DFT results

Na$_2$S$_2$O$_6$·2H$_2$O [Pnma], (001) facet, 2 H termination above O, from the bulk band edges
functional: r2SCAN
valence band maximum below the vacuum level: 7.6 eV

Ba2CaF6 [Immm], (110) surface, ending in F over 2 F, from the bulk band edges
functional: r2SCAN
valence band maximum below the vacuum level: 7.8 eV

Gd$_4$Al$_4$O$_{11}$ [Pm], (001) facet, 2 O termination above Gd, Al$_2$O and O, from the bulk band edges
functional: r2SCAN
valence band maximum below the vacuum level: 3.6 eV

AgHg2GaS4 [I-42m], (110) surface, ending in AgGaS2 over S, from the bulk band edges
functional: r2SCAN
valence band maximum below the vacuum level: 5.8 eV

orthorhombic Sr2Ge [Pnma], (101) surface, ending in Sr over SrGe, from the bulk band edges
functional: HSE06
valence band maximum below the vacuum level: 2.5 eV

Ag$_2$GeSe$_2$S [Cmc2$_1$], (100) facet, Se termination above Ag, from the bulk band edges
functional: r²SCAN+rVV10
valence band maximum below the vacuum level: 5.5 eV

C$_4$H$_{12}$N$_2$O$_{10}$P$_2$V$_2$ [P2$_1$/c], (011) facet, O termination above H, from the bulk band edges
functional: HSE06
valence band maximum below the vacuum level: 6.8 eV

Ba3LaInO6 [R-3c], (10-11) surface, ending in half a plane of BaLa over O, from the bulk band edges
functional: HSE06
valence band maximum below the vacuum level: 3.8 eV